Computed values

At the DFT (r2SCAN) level, Fe$_{14}$IrRu (space group Cmmm) shows a ρλ along the worst axis of 12.3 ×10⁻¹⁶ Ω m² and a transport spin polarization P$_{t}$ of 30 %.